DFT results

r²SCAN ΔSCF gives a Ga atom (neighbours O at 1.82, 1.83 and 1.89 Å; H at 1.59 Å; nearest metal In at 3.19 Å; 1.59 Å from the defect) at an O vacancy holding one H (charge +1; as H on metal; the missing O was bonded to 2 In and 1 Ga; nearest metals Ga at 1.8 Å, In at 2.3 Å, In at 2.4 Å, Ga at 3.3 Å and Zn at 3.4 Å) in amorphous InGaZnO4 with a low mass density of 4.75 g cm⁻³ (remark: not checked against measurements; a learned potential made the glass; without the cell's charged background, about 0.2 eV higher per unit of positive charge) a Ga 2p XPS binding energy shift vs. the mean over Ga atoms in the defect-free film of 0.14 eV.